Calculated properties

| crystal | system | theory | remark | shortest pseudocubic lattice parameter [angstrom] | intermediate axis length of the pseudocubic unit cell [angstrom] | max(apc, bpc, cpc) [angstrom] |
|---|---|---|---|---|---|---|
| polar orthorhombic (Pca21) ZrO2 with Ti on 12.5% of the cation sites | clamped to the polar phase's (111) plane at -2% biaxial strain, in its own lowest orientation, one quasi-random Zr28Ti4O64 cell | r2SCAN | not checked against measurements | 5.001 | 5.027 | 5.232 |
| tetragonal (P42/nmc) ZrO2 with S on 1.56% of the anion sites | stress-free, Zr32O63S cell | HSE06 | not checked against measurements; the tetragonal cell is distorted, and is tetragonal only on average | 5.116 | 5.120 | 5.270 |
| antipolar Pbca-ZrO2 with 6.25% of the host cations replaced by neodymium and 1.56% of the oxygen sites left vacant to compensate | clamped to the polar phase's (001) plane at 0% biaxial strain, in its own lowest orientation, one quasi-random Zr30Nd2O63 cell | r2SCAN | not checked against measurements | 5.096 | 5.122 | 5.311 |
| Mg/Nb co-doped tetragonal HfO2 (P42/nmc) with 6.25% Mg and 12.5% Nb on the cation sites | stress-free, one quasi-random Hf26Nb4Mg2O64 cell | LDA | not checked against measurements; the tetragonal cell is distorted, and is tetragonal only on average | 4.986 | 5.003 | 5.107 |
| P21/c Hf0.75Zr0.25O2 with 12.5% of the cations replaced by Ga, charge-balanced by O vacancies at 3.12% site concentration | stress-free, one quasi-random Hf21Zr7Ga4O62 cell | r2SCAN+rVV10 | not checked against measurements | 5.107 | 5.111 | 5.311 |
| antipolar Pbca-HfO2 with 12.5% of the host cations replaced by scandium and 3.12% of the oxygen sites left vacant to compensate | clamped to the polar phase's (001) plane at +2% biaxial strain, in its own lowest orientation, one quasi-random Hf28Sc4O62 cell | LDA | not checked against measurements | 4.887 | 5.086 | 5.257 |
| polar orthorhombic (Pca21) HfO2 with Be on 3.12% of the cation sites and compensating vacancies on 1.56% of the O sites | clamped to the polar phase's (001) plane at 0% biaxial strain, in its own lowest orientation, one quasi-random Hf31BeO63 cell | r2SCAN | not checked against measurements | 5.045 | 5.047 | 5.248 |
| monoclinic HfO2:S (P21/c, S on 6.25% of anion sites) | stress-free, Hf32O60S4 cell | PBEsol | not checked against measurements | 5.149 | 5.205 | 5.268 |